- interstitial O at the Σ5 (310)[001] symmetric tilt grain boundary in θ-CuAl2, 1.1 solute atoms per nm²: PBEsol (remark: not checked against measurements; may include another fault beside the boundary) segregation energy at the most favorable site relative to the corresponding bulk CuAl2 site, negative if segregating -0.17 eV